| compound | symmetry | method | density of states within about 0.4 eV of the Fermi energy [states/eV per atom] | Γ-point frequency of the computational cell's topmost phonon branch [cm⁻¹] |
|---|---|---|---|---|
| Ti3Ag | P63/mmc | r2SCAN | 1.367 | 267.4 |